At the HSE06 hybrid DFT level, CdAc2Tl2Se5 (P3m1) shows a computed smallest direct gap of 1.76 eV.
At the r2SCAN+rVV10 level, RuY3I3 (P2_1/m) shows a free-carrier plasma frequency along the direction where it is highest of 1.32 eV and a ratio of the second-smallest to the smallest plasma frequency of 1.2.
According to HSE06 hybrid DFT, BiAg2NaF6 (Fm-3m) has a computed smallest direct gap of 3.61 eV.
According to r2SCAN meta-GGA, CaGa2S4 (Cccm) has a conduction-band effective mass of 0.52 m_e.
According to GGA-PBEsol, CaF (P4/nmm) has a line resistivity at 8 nm linewidth and 300 K (square cross-section) of 18.6 micro-ohm cm.
At the r2SCAN+rVV10 level, Ba2NHI2 (P2_1/c) shows a mean atomic volume of 32 Å^3/atom.
At the HSE06 hybrid DFT level, ScLiRb2Cl6 (Fm-3m) shows a computed Eg of 5.3 eV.
According to Boltzmann equation in PET-OMat, on a structure that the potential relaxed and DFT didn't, SrCo2PtO6 (C2/m) (temperature: 300) has a coherence fraction κC/κL at 300 K (MLIP, BTE) of 1 %, a relative contribution of four-phonon processes to the scattering of heat-carrying modes at 300 K, from the Boltzmann transport equation with a machine-learned potential of 4 % and a Λ50 at 300 K (phonon BTE, MLIP) of 28.0 nm.
According to r2SCAN+rVV10, CuCs2SbCl6 (Fm-3m) has a maximum eigenvalue of the hole effective-mass tensor of 0.46 m_e, an energy separation between the highest and second-highest valence bands at the VBM k-point of 0.61 eV, a minimum energy separation to the next conduction band for states near the CBM of 1.89 eV, a minimum energy spacing between the highest and second-highest valence bands near the band edge of 0.51 eV, a m*_max (electrons and holes, all directions) of 0.46 m_e and a greater of the density-of-states masses mde and mdh of 1.23 m_e.
At the HSE06 hybrid DFT level, Pb6SnC7O21 (P6_3) shows a computed band gap in the presence of spin-orbit coupling of 3.84 eV.
According to optB86b-vdW, HfPdS4 (P-3m1) has a mean atomic volume of 20 Å^3/atom.
According to r2SCAN, of the electrons alone, at long wavelengths, PdK2Se2 (Immm) has an optical anisotropy Δn of 1.091 and a RI of 2.433.